Computed values

Sn2SiO4 (P2/c, no. 13); r2SCAN+rVV10; formation energy from the elements -2.1 eV atom⁻¹
LiMgGe3N5 (Cc, no. 9), non-spin-polarized; r2SCAN; formation energy from the elements -0.5 eV atom⁻¹
CoGa2O5 (Pnnm, no. 58); r2SCAN+U; formation energy from the elements -1.6 eV atom⁻¹
Mn2Ga5 (P4/mbm, no. 127); r2SCAN; formation energy from the elements -0.1 eV atom⁻¹
Fe3Cu5 (P4/mmm); r2SCAN; formation energy from the elements 0.1 eV atom⁻¹
epsilon-FeSi (P213); r2SCAN; formation energy from the elements -0.3 eV atom⁻¹ [experiment: formation enthalpy -78.5 kJ/mol (298 K)]
TaFeSn4 (P4/nbm, no. 125); r2SCAN; formation energy from the elements 0.2 eV atom⁻¹
TiRu2 (Cmcm, no. 63); r2SCAN; formation energy from the elements -0.5 eV atom⁻¹